First-principles data

rVV10 predicts that ZnN2F2 [C2/m] (remark: doubtful) has a c-axis lattice parameter of 7.848 angstrom.